compound; space group; system; theory; remark; result
Pt2Si3; P63/mmc; Co substituting for Si (4-fold site), 1 in 18; DFT (PBEsol); -; density of states within about 0.4 eV of the Fermi level 0.358 states/eV per atom
Mn4PAs3; Pm; -; DFT (PBEsol); -; "density of states within about 0.4 eV of the Fermi level 0.625 states/eV per atom; spin polarisation near the Fermi level -42.54 %; largest spin moment on one atom 1.653 μB"
In₂CoTe₄; No. 5; -; rMS-RPBEl; -; "density of states within about 0.4 eV of the Fermi level 0.245 states/eV per atom; spin polarisation near the Fermi level -56.37 %; largest spin moment on one atom 2.131 μB"
Al₃MoNb₁₂; No. 47; Ga_Al (site 1 of 2), 1 in every 6 substituted; optB88-vdW; -; density of states within about 0.4 eV of the Fermi level 1.004 states/eV per atom
TaZr₂Ba₃O₉; No. 164; Hf_Zr, 1 in every 4 substituted; r2SCAN+SOC; -; density of states within about 0.4 eV of the Fermi level 0.187 states/eV per atom
Ga₄RhIr₂Ba; No. 166; Ni_Ir, 1 in every 8 substituted; HSE06 hybrid DFT; -; density of states within about 0.4 eV of the Fermi level 0.324 states/eV per atom
Fe₃Mn₃Ge₂; No. 187; -; DFT (PBEsol); -; "density of states within about 0.4 eV of the Fermi level 0.991 states/eV per atom; spin polarisation near the Fermi level 5.35 %; largest spin moment on one atom 1.657 μB"
Pt; No. 194; (0001)-oriented surface, 11.5 Å thick; TM; -; density of states within about 0.4 eV of the Fermi level 1.659 states/eV per atom
ordered Ba₀.₂₅Ca₀.₇₅Al₂; No. 160; -; HSE06 hybrid DFT; -; density of states within about 0.4 eV of the Fermi level 0.431 states/eV per atom
Cs2PdCuCl6; I4/mmm; -; HSE06 hybrid DFT; -; density of states within about 0.4 eV of the Fermi level 0.204 states/eV per atom
In₂VZr₃C₂; No. 156; -; HISS; doubtful: a missing or small moment may come from starting with too little spin, or none; density of states within about 0.4 eV of the Fermi level 0.287 states/eV per atom
Nb4W5Mo; P4/mmm; -; DFT (PBEsol); -; density of states within about 0.4 eV of the Fermi level 0.560 states/eV per atom